[PET-MAD-S 1.6 (machine-learned potential)] TlBi (Pm-3m): formation energy per atom = 0.11 eV per atom
[PET-OMAD-S (machine-learned potential)] Pd1 Se1 (P42/m): formation energy per atom = -0.33 eV per atom
[MS2] β-Ga2O3 (C2/m) (remark: doubtful: it includes the strain energy of another functional's geometry): formation energy per atom = -1.84 eV per atom; vs observed: formation enthalpy -259.9 kcal/mol (298 K)
[MACE-MPA-0 (machine-learned potential)] Ba1 Dy1 O6 Sb1 Sr1 (F-43m): formation energy per atom = -2.82 eV per atom
[PBE+D3(BJ)] Se5 Sn3 Te1 (P3m1): formation energy per atom = -0.31 eV per atom
[DFT-LDA] S5 Ta1 V1 (Cmmm) (remark: doubtful: it includes the strain energy of another functional's geometry): formation energy per atom = -0.45 eV per atom
[PBE+D3(BJ)] CdHgCl4 (C2/m): formation energy per atom = -0.92 eV per atom
[vdW-DF-cx] Li2 Sr1 (Fd-3m): formation energy per atom = -0.05 eV per atom